First-principles data

sphalerite-structure AlN:(Mg,W) with 25 at.% Mg and 8.33 at.% W relative to all cations, zero stress, one Al32Mg12W4N48 special quasirandom structure (SQS) | r²SCAN (remark: the same calculation in HSE06 missed its lab check) | theoretical energy gap (counting any defect levels) 1.49 eV